hexagonal BN, aluminum–boron defect pair (Al_B–B_N), at the measured lattice, charge 0, atom: B with 2 B at 1.56 Å and 1 Al at 2.09 Å, part of the defect by HSE06 ΔSCF on r²SCAN geometries (remark: such values missed their lab check, which had only other elements) → ΔBE(B 1s) vs. defect-free bulk -2.74 eV
hydroxylated (0001) surface of wurtzite ZnO with 5.6 bridging OH groups per nm², B atom (in B2H6; bonded to 4 H) of reacted B2H6 (rearranged), adsorbed at an areal density of 0.92/nm² by PBEsol ΔSCF on r²SCAN+rVV10 geometries (remark: not checked against measurements; the slab has an unscreened polarization field; other products may be lower) → B 1s binding energy minus that of B bonded to 4 H and B in gaseous B2H6 -4.86 eV
B1 MgO, boron–boron defect pair (B_Mg–B_Mg), charge +2, atom: B with 3 O at 1.38 to 1.41 Å and 3 Mg at 2.40 to 2.43 Å, part of the defect by HSE06 ΔSCF on r²SCAN geometries (remark: such values missed their lab check, which had only other elements) → B 1s XPS chemical shift vs. B on the Mg site (q = +1) -0.01 eV
bare Co(0001) slab, B atom (in BH2; bonded to 2 H, and to 3 Co of the surface) of the adsorbed product of the step BH3 → BH2* + H*, adsorbed at an areal density of 1.19/nm² by r²SCAN ΔSCF on r²SCAN+rVV10 geometries (remark: not checked against measurements; the product may have lower forms) → E_B(B 1s) + Φ(adsorbate-free surface) − E_B(B 1s of B bonded to 3 H in gas-phase BH3) -4.79 eV, B 1s binding-energy shift excluding final-state relaxation, with the pre-adsorption surface work function added (reference: B bonded to 3 H in gas-phase BH3) 0.57 eV, final-state (FS) term of the B 1s CLS (ref. B bound to 3 H in BH3 gas, adsorbate-free surface WF added) -5.36 eV
4H-SiC [P63mc, hexagonal], boron on the carbon site next to vanadium on the silicon site, 4H polytype, charge 0, on the C site with 4 Si at 1.89 Å and the Si site with 4 C at 1.88 to 1.89 Å, atom: B with 1 V at 1.94 Å and 3 Si at 1.95 Å, part of the defect by HSE06 ΔSCF on r²SCAN geometries (remark: such values missed their lab check, which had only other elements) → B 1s XPS chemical shift vs. B on the Si site (q = -1) -2.90 eV
wurtzite GaN [P63mc], B on Ga's site next to S on N's site, charge +1, atom: B with 3 N at 1.59 to 1.60 Å and 1 S at 2.08 Å, part of the defect by HSE06 ΔSCF on r²SCAN geometries (remark: such values missed their lab check, which had only other elements) → B 1s XPS chemical shift vs. B on the Ga site (q = 0) 0.53 eV